| Formula | Symmetry | Case | Method | Remark | Result |
|---|---|---|---|---|---|
| (010)-oriented IrTe2 surface | C2/m, no. 12 | slab thickness = 4.0 Å | MACE-MPA-0 (machine-learned potential) | - | surface energy per unit area 0.58 J m-2 |
| Ru3Ga | P63/mmc | (0001) surface, 4.4 Å film | DFT (LDA) | - | calculated bandgap energy 0.00 eV |
| Al3In3WO12 | R3, no. 146 | - | MACE-MPA-0+D3(BJ) (machine-learned potential) | - | V/N 11.1 A^3/atom |
| InGa3S4 | - | 2D form | HSE06@PBE | doubtful | CBM depth below vacuum 3.72 eV |
| (100)-oriented IrCo2Ni surface | P2_1/m, no. 11 | slab thickness = 15.4 Å | PET-OMat-S (machine-learned potential) | - | surface energy per unit area 2.53 J m-2 |
| FeCl2 | R-3m, no. 166 | 2D form, number of layers: 2 | DFT (LDA) | - | magnetic moment 1.33 μ_B/atom |
| NaYF4 | R-3m, no. 166 | point defect O_{F} (10-fold site), 6.25% O-doped | DFT-PBEsol | - | calculated widest DOS gap near the Fermi level EF 5.413 eV; calculated gap between the highest occupied and lowest unoccupied levels 0.817 eV |
| BN | P-6m2, no. 187 | 2D form, number of layers: 3 | DFT (LDA) | - | cleavage energy 0.35 J m-2 |